{"formula": "hexagonal BaZrSe3", "sg": "P63/mmc", "case": "(11-20) surface", "xc": "r²SCAN+rVV10", "work function [eV]": 5.1}
{"formula": "Co₄Zn₉", "sg": "I4̄3m", "case": "(100) facet", "xc": "r2SCAN meta-GGA", "work function [eV]": 4.6}
{"formula": "Mo2B", "sg": "Fddd", "case": "(010) surface", "xc": "r2SCAN meta-GGA", "work function [eV]": 3.8}
{"formula": "BaCo2Al9", "sg": "P6/mmm", "case": "(11-20) surface, no spin", "xc": "r2SCAN meta-GGA", "work function [eV]": 4.0}